## orthorhombic In₆MgSr (space group Amm2, No. 38)
r²SCAN results
formation energy: -0.21 eV/atom

## BaGa2Se4 (space group I422)
r²SCAN+rVV10 shifted to the HSE06 gap results
onset of direct absorption at 1 per μm: 3.63 eV
calculated onset above band gap: 0.79 eV
onset of direct absorption at 10 per μm: 3.90 eV
direct absorption at 589 nm: 0.00 per μm
efficiency of an ideal solar cell 0.5 μm thick by direct absorption: 0.8 %

## monoclinic Ti₃Fe₇O₁₅ (space group Cc, No. 9)
r²SCAN+U shifted to the HSE06 gap results
refractive index at 589 nm (along b): 2.51
refractive index at 589 nm (nearly perpendicular to the bc plane): 2.51
refractive index at 589 nm (at 3° from c): 2.63

## cubic InRhNiTi (space group F4̄3m, No. 216)
r²SCAN results
colour CIELAB (L*): 74
colour CIELAB (a*): 4
colour CIELAB (b*): -6
colour CIELAB (C*): 7